Computed values

| Compound | Symmetry | Method | Result |
|---|---|---|---|
| Sr3Pt2P4 | C2/m | r²SCAN | maximum ρλ over the transport axes 64.0 ×10⁻¹⁶ Ω m² |
| SrAuZn2Al | I4mm | r²SCAN | maximum ρλ over the transport axes 15.6 ×10⁻¹⁶ Ω m² |
| FeIr$_{2}$ | No. 139 | r²SCAN | maximum ρλ over the transport axes 11.3 ×10⁻¹⁶ Ω m² |
| Ba$_{6}$Rh$_{2}$Pt | No. 162 | r²SCAN | maximum ρλ over the transport axes 50.9 ×10⁻¹⁶ Ω m²; transport spin polarization 0.0 % |
| VRh$_{6}$Pd | No. 123 | r²SCAN | maximum ρλ over the transport axes 8.19 ×10⁻¹⁶ Ω m² |
| Mn5Sb4 | P-6m2 | r²SCAN | maximum ρλ over the transport axes 26.9 ×10⁻¹⁶ Ω m²; transport spin polarization 74 % |
| ordered BaIn$_{1.5}$Ga$_{0.5}$ | No. 8 | r²SCAN | maximum ρλ over the transport axes 86.3 ×10⁻¹⁶ Ω m² |
| Ba$_{2}$La$_{3}$S$_{6}$ | No. 12 | r²SCAN+rVV10 | maximum ρλ over the transport axes 52.3 ×10⁻¹⁶ Ω m² |
| YPt$_{2}$In$_{2}$ | No. 129 | r²SCAN | maximum ρλ over the transport axes 48.4 ×10⁻¹⁶ Ω m² |
| CaHgSn | No. 186 | r²SCAN | maximum ρλ over the transport axes 176 ×10⁻¹⁶ Ω m² |
| Mg4Ga2N | I41/amd | r²SCAN | maximum ρλ over the transport axes 95.2 ×10⁻¹⁶ Ω m² |
| BiCu$_{3}$S$_{4}$ | No. 31 | r²SCAN | maximum ρλ over the transport axes 31.4 ×10⁻¹⁶ Ω m² |
| Ti$_{3}$Ni$_{2}$Pt | No. 10 | r²SCAN | maximum ρλ over the transport axes 25.9 ×10⁻¹⁶ Ω m²; transport spin polarization 37 % |
| Y$_{6}$PdTe$_{2}$ | No. 189 | r²SCAN+rVV10 | maximum ρλ over the transport axes 69.6 ×10⁻¹⁶ Ω m²; transport spin polarization 31 % |
| PrRuSi | No. 129 | r²SCAN | maximum ρλ over the transport axes 18.5 ×10⁻¹⁶ Ω m² |
| PdPtGa$_{2}$ | No. 4 | r²SCAN | maximum ρλ over the transport axes 25.3 ×10⁻¹⁶ Ω m² |
| NiIr$_{2}$Pt | No. 119 | r²SCAN | maximum ρλ over the transport axes 15.8 ×10⁻¹⁶ Ω m²; transport spin polarization -13 % |
| Y4Rh | I41/amd | r²SCAN | maximum ρλ over the transport axes 39.1 ×10⁻¹⁶ Ω m²; transport spin polarization 2 % |
| IrPdZnAl | No. 99 | r²SCAN | maximum ρλ over the transport axes 21.4 ×10⁻¹⁶ Ω m² |
| MgPt8In2 | Immm | r²SCAN | maximum ρλ over the transport axes 16.7 ×10⁻¹⁶ Ω m² |
| Ca$_{4}$AlSn$_{3}$ | No. 25 | r²SCAN | maximum ρλ over the transport axes 200 ×10⁻¹⁶ Ω m² |
| SrIrCuAl$_{5}$ | No. 44 | r²SCAN | maximum ρλ over the transport axes 24.5 ×10⁻¹⁶ Ω m² |
| MgPt5Sb | P4/mmm | r²SCAN | maximum ρλ over the transport axes 17.8 ×10⁻¹⁶ Ω m² |
| Mn$_{3}$Pd$_{3}$Au$_{2}$ | No. 47 | r²SCAN | maximum ρλ over the transport axes 39.5 ×10⁻¹⁶ Ω m²; transport spin polarization 34 % |